{"compound": "Sb4O5Br2", "space_group": "P2_1/c", "system": "n-type carriers", "method": "r2SCAN+SOC", "S at carrier concentration 1e+18 cm⁻³ and T = 300 K [μV/K]": -475, "S at carrier concentration 1e+19 cm⁻³ and T = 300 K [μV/K]": -282, "S at carrier concentration 1e+20 cm⁻³ and T = 300 K [μV/K]": -126, "S at carrier concentration 1e+21 cm⁻³ and T = 300 K [μV/K]": -49}